First-principles data

## Sc₃S₂ (space group R3̄m), -4.5% biaxial (101̄0) strain at constant perpendicular cell length
MGGAC results
DOS near E_F (about ±0.2 eV): 0.740 states/eV per atom

## ZnNi₆Sc (space group P6̄m2)
OFR2 results
DOS near E_F (about ±0.2 eV): 0.903 states/eV per atom
degree of spin polarisation around E_F: -59.52 %
largest single-site spin moment (m_max): 0.308 Bohr magnetons

## CdNi₂Pd (space group P4/mmm)
v2-sregTM results
DOS near E_F (about ±0.2 eV): 0.799 states/eV per atom
mean magnitude of the group velocity on the Fermi surface: 3.539 10⁵ m/s
degree of spin polarisation around E_F: -54.62 %
largest single-site spin moment (m_max): 0.542 Bohr magnetons

## MnAu₄Se₄ (space group I4̄2m), in the unit cell of Au₄MnTe₄
hybrid DFT (HSE06) results
DOS near E_F (about ±0.2 eV): 0.412 states/eV per atom
degree of spin polarisation around E_F: 42.03 %
largest single-site spin moment (m_max): 4.463 Bohr magnetons

## Ti₂ZrC₃ (space group Immm)
rev-vdW-DF2 results
DOS near E_F (about ±0.2 eV): 0.152 states/eV per atom

## Al₂Ti₅C₃ MAX phase
LAK results
remark: doubtful
DOS near E_F (about ±0.2 eV): 0.283 states/eV per atom

## SnTi (space group P6₃/mmc)
rSCAN results
DOS near E_F (about ±0.2 eV): 0.435 states/eV per atom

## Pt₇Ag (space group R3̄m)
DFT (PBEsol) results
DOS near E_F (about ±0.2 eV): 1.548 states/eV per atom

## FeB4 (space group Pnnm), +3% biaxial strain in the (001) plane
DFT (LDA) results
DOS near E_F (about ±0.2 eV): 0.427 states/eV per atom

## Pt (space group R-3m), -1% biaxial strain in the (0001) plane
TM results
DOS near E_F (about ±0.2 eV): 1.651 states/eV per atom
mean magnitude of the group velocity on the Fermi surface: 3.921 10⁵ m/s
strain energy per atom: 3.881 meV per atom
average in-plane normal stress (+ tensile, − compressive): -4.823 GPa

## Zn₃Pd₂Y (space group P6/mmm)
hybrid DFT (HSE06) results
DOS near E_F (about ±0.2 eV): 0.484 states/eV per atom

## TiNi2Si6 (space group Immm)
TASK results
DOS near E_F (about ±0.2 eV): 0.367 states/eV per atom

## PbP (space group R3̄m)
DFT (LDA) results
DOS near E_F (about ±0.2 eV): 0.291 states/eV per atom
mean magnitude of the group velocity on the Fermi surface: 6.877 10⁵ m/s

## V₂PtS₆ (space group C2/m)
HSE12s results
DOS near E_F (about ±0.2 eV): 0.141 states/eV per atom

## Ru₇Ni₂ (space group Immm)
HISS results
DOS near E_F (about ±0.2 eV): 0.789 states/eV per atom

## Ti₃TeSe (space group Cmcm)
r2SCAN+D3(BJ) results
remark: doubtful
DOS near E_F (about ±0.2 eV): 0.621 states/eV per atom

## Ag₂Se₃ (space group Immm), in the unit cell of Ag₂Te₃
MGGAC results
DOS near E_F (about ±0.2 eV): 0.427 states/eV per atom

## Ti₅TeS₃ (space group Cm)
SCAN+rVV10 results
DOS near E_F (about ±0.2 eV): 0.722 states/eV per atom

## Pd3TeSSe4 (space group P3m1), +1% biaxial strain in the (0001) plane
HSE06+D3(BJ) results
DOS near E_F (about ±0.2 eV): 0.316 states/eV per atom

## AlV₂C (space group R3m)
DFT (r2SCAN) results
DOS near E_F (about ±0.2 eV): 0.528 states/eV per atom
mean magnitude of the group velocity on the Fermi surface: 3.337 10⁵ m/s
ΔE (vs. P63/mmc phase): 15.94 meV per atom

## Au3Sn (space group I4/mmm)
DFT (PBEsol) results
DOS near E_F (about ±0.2 eV): 0.273 states/eV per atom
mean magnitude of the group velocity on the Fermi surface: 8.834 10⁵ m/s

## PtPdSi2 (space group Pmc21)
DFT (PBEsol) results
DOS near E_F (about ±0.2 eV): 0.241 states/eV per atom

## Ni₃PtFe₃Mn (space group Cm), shear strain of +2.4% between the [010] and [001] directions
hybrid DFT (HSE06) results
remark: not the ground state
DOS near E_F (about ±0.2 eV): 0.364 states/eV per atom
degree of spin polarisation around E_F: -47.10 %
largest single-site spin moment (m_max): 3.872 Bohr magnetons

## MgSc2Rh (space group P4/mmm)
mBEEF results
DOS near E_F (about ±0.2 eV): 0.707 states/eV per atom

## ordered ZrSi₀.₅Ge₁.₅ (space group C2), in the unit cell of Ti₂SiGe₃
DFT (r2SCAN) results
DOS near E_F (about ±0.2 eV): 0.276 states/eV per atom

## ordered Ge₁.₅Si₁.₅C₂ (space group R3m), 4 GPa
GFN1-xTB (tight binding) results
remark: doubtful: it relaxed to a cell whose proportions differ from the given one's by over 8%
DOS near E_F (about ±0.2 eV): 0.308 states/eV per atom

## CoHf₂Si₂ (space group C2/m)
vdW-DF-cx results
DOS near E_F (about ±0.2 eV): 0.643 states/eV per atom

## SnInAg (space group C2/m), uniaxially strained by +2% along [001], zero transverse strain
DFT (r2SCAN) results
DOS near E_F (about ±0.2 eV): 0.446 states/eV per atom

## ZnAgPtPd (space group I4/mmm)
hybrid DFT (HSE06) results
DOS near E_F (about ±0.2 eV): 0.215 states/eV per atom

## Ag₂Ca₃AsP₃ (space group Cm)
BEEF-vdW results
DOS near E_F (about ±0.2 eV): 0.501 states/eV per atom

## IrCo2PtSi4 (space group Pmmm)
DFT (LDA) results
DOS near E_F (about ±0.2 eV): 0.771 states/eV per atom
largest single-site spin moment (m_max): 0.000 Bohr magnetons

## AlRu₃Ni₄ (space group Pmmm), (001)-plane biaxial strain: +0.75%
WC results
DOS near E_F (about ±0.2 eV): 1.207 states/eV per atom